Task: estimate the r2SCAN meta-GGA result for Cs₂ThU₃O₁₂ (Fmmm, no. 69).
Answer: density 7.22 g/cm³ and cohesive energy 6.37 eV/atom